Calculated properties

Si: silicon with 2 As added and 3 Si removed, structure 2dba79; PBEsol; net change in energy since the start: -0.88 eV